{"formula": "tetragonal Ba2Zr2N5", "sg": "#123", "xc": "LDA", "density of states N(E) averaged over approximately E_F ± 0.2 eV [states/eV per atom]": 0.658}